Simulation summary

Crystal; Case; Theory; Bader partial charge of the reacting molybdenum atom at the transition state [e]; Bader partial charge of the reacting hydrogen atom at the transition state [e]
(110)-oriented Mo surface carrying 50% of a monolayer of O in threefold hollows with 2×1 ordering; reaction H2O → OH* + H* (dissociative adsorption), surface cell area 1.12 nm²; r²SCAN+rVV10; 0.40; 0.65